Calculated properties

## AlBNAs (No. 160), (11-20) surface plane, 9.8 Å slab
DFT-PBEsol results
mean distance to the nearest neighbour: 1.739 Å
distance between the film's outermost nuclei: 8.871 Å
shortest distance between two atoms: 1.418 Å

## InGaSe2 (Cm), sheet, 1 layer
PBE+D3(BJ) results
mean distance to the nearest neighbour: 2.516 Å
height between the outermost atoms: 5.121 Å
lattice constant a: 6.738 Å